Computed values

We ran PBEsol on r2SCAN geometries on the recoil ejection of Si from the surface of Br/Si(100)-(2×1) (two Br per dimer, one on each atom) (surface-normal outward recoil, Si with 4 Si-Si bonds to the surface, 3.31 Å below the topmost atom, lateral cell 1.18 nm², 0 K) (remark: the same calculation in r2SCAN missed its lab check on differences between elements' cohesive energies) and found that its single-point removal energy of neutral Si with no geometry optimization is 8.93 eV.

When an O atom (neighbours Ga at 1.85 Å (which has 4 O), Ga at 1.87 Å (4 O), In at 2.21 Å (5 O); 3.74 Å from the defect) at an O vacancy holding one H (charge +1; as H on metal; the missing O was bonded to 1 In and 2 Ga; nearest metals Ga at 1.8 Å, Ga at 1.9 Å, In at 2.1 Å, Ga at 3.0 Å and Ga at 3.3 Å) in a-In-Ga-O (cation ratio In:Ga = 1:2) is calculated with HSE06 on r2SCAN geometries (remark: such values missed their lab check; a learned potential made the glass), the ¹⁷O quadrupole coupling C_Q (eQV_zz/h) is 5.02 MHz and the quadrupolar asymmetry parameter η_Q is 0.51.

We ran r2SCAN molecular dynamics on one impact of a neutral 25 eV N atom on adsorbate-free monoclinic HfO2(-111) (perpendicular impact, aimed 0.80 Å laterally from an O atom lying 1.2 Å beneath the top and 1.59 Å from a Hf atom 1.2 Å beneath the top, 0 K slab) (remark: one trajectory, not a mean) and found that its maximum depth d_max of N below the topmost host atom (negative above it) is 3.09 Å, its minimum projectile–Hf separation during the impact is 1.56 Å and its minimum projectile–O separation during the impact is 1.03 Å.

When gaseous Ti2(OiPr)6Cl2 in the saturated vapor over solid Ti2(OiPr)6Cl2 (molecular solid, SG P43212, 4 f.u./primitive cell) is calculated with PBE0-D4//rev-vdW-DF2 (remark: the same calculation in rev-vdW-DF2 missed its lab check on differences between like compounds; melting and decomposition are ignored; this method overstates metal-organics' vapor pressures, on average over tenfold; a very soft mode may overstate the entropy and pressure), the mole fraction at T(P_vap = 1 Torr) is 1.9e-06.

We ran r2SCAN meta-GGA on an additional O atom in a-Ti60Ni40 (in a single cell, at the most stable site, nearest Ti atoms at 2.09, 2.09, 2.12, 2.13, 2.14, 2.17 Å) (remark: a learned potential made the glass) and found that its O net atomic charge (Bader partitioning) is -1.45 e, its O partial volume (approx.) is 1.5 Å³, its ΔM_cell on adding O is -0.28 μ_B and its maximum host-atom displacement (Ti atom) is 0.22 Å.

When an O atom (bonded to 2 In and 1 Ga; 2.87 Å from the defect) at an O vacancy (charge +2; the missing O was bonded to 3 In and 1 Zn; nearest metals In at 2.2 Å, In at 2.4 Å, Zn at 2.7 Å, In at 2.7 Å and Zn at 2.9 Å) in amorphous InGaZnO_x (In/Ga/Zn molar ratio 3/1/1) is calculated with r2SCAN meta-GGA (remark: such values missed their lab check; a learned potential made the glass), the ¹⁷O quadrupole coupling C_Q (eQV_zz/h) is -4.07 MHz and the quadrupolar asymmetry parameter η_Q is 0.55.

We ran RPBE//rev-vdW-DF2 on the reaction Rh(CH2CHCH2)2(CH2CHCH)* → Rh(CH2CHCH2)2* + CH2CHCH* on Rh(100) (remark: this method puts whole depositions too far uphill; a bond is so stretched that an adsorbate may be little more than its pieces) and found that its reaction energy for separately adsorbed reactants and products is -0.46 eV.

We ran r2SCAN meta-GGA on migration of the Ni interstitial in theta-Al2O3 (path: the lowest for long-range travel along one line, charge +2) (remark: not checked against measurements) and found that its migration energy barrier is 0.59 eV.

We ran PBEsol ΔSCF on r2SCAN geometries on Ga-site Rh (RhGa) in GaP (charge +2, atom: Ga with 4 P at 2.35 to 2.42 Å, 3.8 Å from the defect) (remark: such values missed their lab check, which had only other elements; one k-point can split like atoms by about 0.3 eV) and found that its binding-energy shift of the Ga 2p photoemission peak from its position in the defect-free material is 0.42 eV.

We ran a mean-field microkinetic model on r2SCAN+rVV10//rev-vdW-DF2 (worse than guessing on published processes) on thermal ALD of ruthenium on Ru(10-11) with ruthenocene as the precursor and O3 as the co-reactant (doses: 10 Pa for 2 s then 100 Pa for 10 s, with 5 s purges) (remark: this model missed its lab check; the model has no sink for the precursor's carbon, so any that stays limits growth; saturation is unsure, as dense layers rebuild the surface; the window has gaps) and found that its onset temperature of the ALD window in a scan from 50 to 400 °C is 225 °C.

When the solute Mn on the (110) surface of W (Im-3m) (unreconstructed, with the step along [1-11], on the vicinal (5 4 -1) surface with terraces 11.6 Å wide, one Mn per 8.2 Å of step, with Mn in place of a step-edge W atom) is calculated with GGA-PBEsol, the atomic magnetic moment of manganese is 2.2 μ_B.

When Ti-site Hg (HgTi) in tetragonal SrTiO3 (I4/mcm) (charge -1, spin 1/2, about C1 symmetry, nucleus: Ti with 6 O at 1.87 to 2.08 Å, 3.93 Å from the atom with the most spin) is calculated with DD-PBE0 on HSE06 geometries (remark: this charge is never the stable one; some of the distortion may be the host's own), the isotropic hyperfine parameter a for ⁴⁷Ti is -6.94 MHz, the dipolar hyperfine constant T for ⁴⁷Ti (A∥ = a_iso + 2T) is -1.60 MHz, the ⁴⁷Ti quadrupolar coupling constant is -20.1 MHz and the atomic spin population (Voronoi partitioning) is 0.013 electrons.

When the reaction O-GaMe2* + OH → O-GaMe(CH2)* + H2O (hydrogen abstraction by a radical; following O-H* + GaMe3 → O-GaMe2* + CH4; the grafted Ga is bonded to one O and one OH of the surface) on α-cristobalite SiO2(101) surface with 4.9 single silanol groups/nm² (1.63 nm² surface cell) is calculated with r2SCAN+rVV10 (remark: no other adsorption site was searched), the ZPE(adsorbed pre-reaction complex) − ZPE(separated reactants) is 0.09 eV.

When an antiparallel bilayer of CdI2-type ZnCl2 midway between AbC AcB and AbC BaC stacking (sites lettered from the bottom, anions in capitals) is calculated with HSE06-D3(BJ) on r2SCAN+rVV10 geometries (remark: not checked against measurements; sensitive to the layer spacing, which this method didn't relax), the relative stacking energy (AbC AcB set to zero) is 9.90 meV per unit cell.

When an O interstitial near the Al2O3/GaN(0001) interface (5.1 Å into amorphous Al2O3 from interface 2 (N face, (000-1), of GaN against Al2O3), bonded to 2 Al + 1 O at charge 0 and to 3 Al at charge -2) is calculated with HSE06 hybrid DFT (remark: one site in one model; a metastable level; the defect moves or rebonds away from this site; its depth differs with its charge; this method missed its lab check), the Fermi level position above the GaN VBM where the stable charge state changes between 0 and -1 is 1.51 eV, the trap depth below the GaN conduction band edge, 0/-1 transition is 1.70 eV, the (0/-1) charge transition level above the a-Al2O3 VBM is 2.41 eV, the (0/-1) charge transition level below the CBM of amorphous Al2O3 is 3.02 eV, the Fermi level position above the GaN VBM where the stable charge state changes between -1 and -2 is 0.96 eV and the trap depth below the GaN conduction band edge, -1/-2 transition is 2.25 eV.

We ran optB88-vdW//rev-vdW-DF2 on the reaction CNH* → CN* + H* on Si-terminated IrSi(011) (axes b < a < c) precovered with 15.3 Si per nm² (1.57 nm² cell) (remark: the same calculation in rev-vdW-DF2 missed its lab check on clean surfaces' barriers; the barrier may be far too high, as the path may not begin at the reactant's lowest pose; the layer is metastable) and found that its change in transition-state energy from the clean surface, with both energies relative to the gas is -0.23 eV.

We ran r2SCAN meta-GGA on an O atom (bonded to 1 In and 3 Zn; 3.60 Å from the defect) at an O vacancy with one H 4.2 Å away (charge -1; as H on metal; the missing O was bonded to 2 In and 2 Zn; the metals nearest to the vacant site are In at 1.6 Å, Zn at 2.0 Å, Zn at 2.5 Å, In at 3.1 Å and Zn at 3.3 Å) in amorphous In-Zn oxide (In:Zn = 1:2) (remark: not checked against measurements; a learned potential made the glass; it may ionize in a larger cell; metals trap two of the electrons, and in HSE06 such forms are almost never as stable as charge +1; without the cell's charged background, about 0.2 eV higher per unit of positive charge; with the core hole its sign may differ) and found that its O 1s XPS binding energy shift (initial-state approximation) referenced to the mean of all O sites in the defect-free film is -0.35 eV and its initial-state O 1s core-level shift (CLS) from the same atom's binding energy in the pristine structure is -0.19 eV.

We ran HSE06-D3(BJ)//r2SCAN+rVV10 with a ωB97M-V cluster correction on the etch step (*Ge)2(*SiH)Ge• + ClF3(g) → (*Ge)2(*SiH)GeF + ClF2(g) (the dangling bond taking F from ClF3) on Si0.5Ge0.5(100)-2×1 with one H saturating the dangling bond of each dimer atom (1.22 nm² supercell) (remark: not checked against measurements; a structure isn't fully relaxed; one random arrangement of the alloy; other bonds change too) and found that its overall reaction energy (isolated reactants to isolated products) is -2.77 eV and its E_des of the gaseous product is 2.80 eV.

We ran LC-ωPBE-D3(BJ)/SMD//B3LYP-D4 on Ga-O bond breaking by HF2⁻(aq) in Ga2O3 modeled as a GaF2(H2O)-OGa(OH)2(H2O) cluster (3 extra explicit H2O, [etchant] = 1 M, incoming ligand coordinates to the metal first) (remark: this method missed its lab check; includes the metal's uptake of water; the metal may hold too few waters; forms with a further bridge, which can be much lower, were left out) and found that its free energy of the pre-reaction complex with respect to the isolated reactants at 25 °C is -15.1 kJ mol⁻¹ and its Gibbs free energy of the first intermediate (bond intact, new non-water ligand on the metal) relative to the separated reactants at 25 °C is -30.5 kJ mol⁻¹.

We ran HSE06 on r2SCAN+rVV10 geometries on polar orthorhombic HfO2 (space group Pca2_1) with 6.25% of the cations replaced by Al and 6.25% by Nb ((001) epitaxial film, 0% biaxial strain, alloy modeled by one Hf28Al2Nb2O64 SQS, polarization reversal of 32 formula units along the lowest path found without constraints) and found that its calculated bandgap energy (at the transition state) is 4.81 eV.

When an In atom (bonded to 5 O at 2.05 to 2.21 Å) in amorphous InGaZnO_x (In/Ga/Zn molar ratio 2/1/3) (quenched sample no. 7, free of defects) is calculated with LAK on r2SCAN geometries (remark: such values missed their lab check, which had only other elements; a learned potential made the glass), the ¹¹⁵In quadrupolar coupling constant C_Q is 102 MHz.

We ran rev-vdW-DF2 on CH3CHCH2 adsorbed on Pt(111) (remark: this method missed its lab check on binding energies) and found that its adsorption Gibbs free energy ΔG_ads(T, p) at T = 200 °C and p = 10 Pa, harmonic approximation is -0.16 eV, its adsorption Gibbs free energy ΔG_ads(T, p) at T = 300 °C and p = 10 Pa, harmonic approximation is 0.11 eV and its adsorption Gibbs free energy ΔG_ads(T, p) at T = 400 °C and p = 10 Pa, harmonic approximation is 0.38 eV.

When a Ga dangling bond (backed by three As) near the interface of Al2O3 on In0.5Ga0.5As(110) (0.8 Å into the In0.5Ga0.5As from interface 2, the lower (110) face of In0.5Ga0.5As against Al2O3, total charge 0, reaction: Ga-H → bare Ga + H in a nearby bond) is calculated with r2SCAN meta-GGA (remark: one path at one site in one model; the bonds that change differ from those named; the products have a lower arrangement; not checked against measurements), the reverse activation energy is 0.37 eV and the energy difference between final and initial states, E_f − E_i is 1.06 eV.

When oxygen at the coincidence-lattice interface of aluminum (111) with the titanium-terminated (111) face of TiN (areal solute density 1/0.90 nm⁻², commensurate 13:12 surface cells, θ = 16.1°, ε(TiN) = -1.7%, -1.7%) is calculated with r2SCAN meta-GGA (remark: not checked against measurements; an idealized interface, with no sites tried inside the TiN), the segregation energy at the most stable site, relative to an interstitial site in bulk Al (negative = favorable segregation) is -0.44 eV.